PBEsol run on RuCo6Rh2 (Immm) finished: formation energy = 0.12 eV/atom
r2SCAN run on trigonal C12 Hf3 Si6 W1 Zr2 (P31m) finished: formation energy = -0.14 eV/atom
rVV10 run on monoclinic Nb1 Pt1 S2 Se2 (Pm), nanosheet, 1 layer finished: formation energy = -0.49 eV/atom
PBEsol run on YGaF6 (Fm-3m) finished: formation energy = -3.38 eV/atom
HSE06 run on hexagonal P1 Rb1 Zn1 (P6₃/mmc) finished: formation energy = -0.48 eV/atom
PBEsol run on tetragonal Nb2 Pd1 (I4/mcm) finished: formation energy = -0.09 eV/atom
r2SCAN+D3(BJ)-ATM run on trigonal Ag1 Al2 Au1 Sc2 (P3) finished: formation energy = -0.62 eV/atom
PBEsol run on monoclinic Mo5 V2 (C2/m) finished: formation energy = -0.11 eV/atom
TM run on trigonal Al2 B6 N5 P3 (P3m1) (remark: doubtful: it includes the strain energy of another functional's geometry) finished: formation energy = -0.51 eV/atom
PBEsol run on tetragonal Fe2 Mn5 Ni3 (P4/mmm) finished: formation energy = 0.09 eV/atom
LDA run on cubic P3 Sc4 Se1 (Pm3̄m) finished: formation energy = -1.67 eV/atom
rVV10 run on trigonal Ag1 In1 P2 Se6 (P3̄1c), nanosheet, 1 layer finished: formation energy = -0.11 eV/atom
HSE06 run on cubic Ca1 Co1 H6 Na1 (F4̄3m) finished: formation energy = -0.47 eV/atom
r2SCAN+D3(BJ) run on rhombohedral Br1 H2 Lu1 (R3̄m), nanosheet, 1 layer finished: formation energy = -1.26 eV/atom
r2SCAN run on orthorhombic Fe1 Ga12 Ni3 (Amm2) (remark: doubtful: it includes the strain energy of another functional's geometry) finished: formation energy = -0.16 eV/atom
r2SCAN-L run on MgCdSSe (Cm) (remark: doubtful: it includes the strain energy of another functional's geometry) finished: formation energy = -1.11 eV/atom
PBEsol run on tetragonal Cs1 Na2 Se4 Ta1 (I4̄2m) finished: formation energy = -0.99 eV/atom
HSE06 run on orthorhombic C2 Mo1 W1 (Imm2) (remark: doubtful: it includes the strain energy of another functional's geometry) finished: formation energy = -0.20 eV/atom
optB88-vdW run on D019 WIr3 (P63/mmc) finished: formation energy = -0.36 eV/atom
r2SCAN+SOC run on D019 La₃Al finished: formation energy = -0.27 eV/atom
optPBE-vdW run on tetragonal As4 In5 P1 (I4/mmm) (remark: doubtful: it includes the strain energy of another functional's geometry) finished: formation energy = -0.01 eV/atom
SevenNet-l3i5 (machine-learned potential) run on Cr8B3C (P422) finished: formation energy = -0.35 eV/atom
r2SCAN+D3(BJ)-ATM run on orthorhombic Mg1 S2 Se1 Zn2 (Imm2) finished: formation energy = -1.16 eV/atom
PBEsol run on rock-salt ZnO (Fm-3m) finished: formation energy = -1.38 eV/atom [lab value: ZnO (wurtzite, P63mc): formation enthalpy = -83.17 kcal/mol]
r2SCAN run on tetragonal Cd5 S1 Se4 (I4̄m2) finished: formation energy = -0.77 eV/atom
PBEsol run on orthorhombic Au6 Rh2 Ti1 (Immm) finished: formation energy = -0.14 eV/atom
vdW-DF-C09 run on trigonal Pt1 Se1 Te1 (P3̄m1) (remark: doubtful: it includes the strain energy of another functional's geometry) finished: formation energy = -0.26 eV/atom
PET-MAD-S 1.6 (machine-learned potential) run on SrY3Pd4 (Cm) finished: formation energy = -0.82 eV/atom
rev-vdW-DF2 run on MgGeO3 (P21/m), sheet, 1 layer finished: formation energy = -2.25 eV/atom
LDA run on orthorhombic Cu1 Mn1 Te3 Y1 (Cmcm) (remark: doubtful: it includes the strain energy of another functional's geometry) finished: formation energy = -0.54 eV/atom
SCAN+rVV10 run on tetragonal Ag1 Al4 Cu4 Rh1 (P4/m) finished: formation energy = -0.50 eV/atom
PBEsol run on hexagonal Al3 Ni1 Ti2 (P6₃/mmc) finished: formation energy = -0.48 eV/atom